First-principles data

As measured, undoped SiO2 (phase not stated) has a band gap of 9.0 eV (300 K). Within DFT (PBE), a neutral vacancy on the Si sublattice (VSi) in α-cristobalite SiO2 (24-atom cell) is found to have a calculated max. energy gap near EF of 3.841 eV and a calculated HOMO-LUMO gap of 0.948 eV.
Within DFT (PBEsol), a neutral Hf-on-Ge antisite defect (HfGe) in HfGeO4 (I41/a, tetragonal) (24-atom cell) is found to have a calculated max. energy gap near EF of 4.134 eV and a calculated HOMO-LUMO gap of 4.134 eV.
Cl substituting for O (next to 1 Fe and 2 Sb) in FeSbO4 (Cmmm) (1 in 16) was studied in r2SCAN+rVV10, where its calculated max. energy gap near EF equals 1.198 eV and its calculated HOMO-LUMO gap equals 0.000 eV.
Within DFT (PBEsol), a neutral vacancy on the S sublattice (VS) (site 2 of 3) in Na6S5O (P31m, trigonal) (36-atom cell) is found to have a calculated max. energy gap near EF of 1.177 eV and a calculated HOMO-LUMO gap of 1.177 eV.
As measured, undoped MgSiO3 (enstatite, Pbca) has a band gap of 8.8 eV (300 K, normal-incidence specular reflectance). Within vdW-DF-cx, a neutral vacancy on the O sublattice (VO) (3-fold site) in bridgmanite (MgSiO3) (40-atom cell) is found to have a calculated max. energy gap near EF of 2.808 eV and a calculated HOMO-LUMO gap of 2.808 eV.
Within optB86b-vdW, Zr2Sn2S3Se5 (P1) is found to have a calculated max. energy gap near EF of 0.321 eV and a calculated HOMO-LUMO gap of 0.321 eV.
half-Heusler ZrCoSb (F-43m) was studied in DFT (PBE), where its calculated max. energy gap near EF equals 1.075 eV and its calculated HOMO-LUMO gap equals 1.075 eV.
InAl2N3 (P3m1, trigonal) was studied in HSE06@PBE, where its calculated max. energy gap near EF equals 1.637 eV and its calculated HOMO-LUMO gap equals 1.637 eV.
An In atom occupying a Si lattice site (InSi) in ZnSiN2 (P3m1, trigonal) (under -0.75% of biaxial strain in the (0001) plane (on the ordered crystal's own axes), 11.1% In) was studied in DFT (PBE), where its calculated max. energy gap near EF equals 0.905 eV and its calculated HOMO-LUMO gap equals 0.000 eV.
Within HSE06@PBE, a neutral vacancy on the S sublattice (VS) in PbSnSTe (R3m, rhombohedral) (28-atom cell) is found to have a calculated max. energy gap near EF of 0.425 eV and a calculated HOMO-LUMO gap of 0.425 eV.
Zr3Si3N8 (R3, rhombohedral) was studied in PBEsol0, where its calculated max. energy gap near EF equals 4.343 eV and its calculated HOMO-LUMO gap equals 4.343 eV.
ordered Ge0.125Si0.875 (Pm, monoclinic) was studied in GFN1-xTB (tight binding), where its calculated max. energy gap near EF equals 0.461 eV and its calculated HOMO-LUMO gap equals 0.461 eV.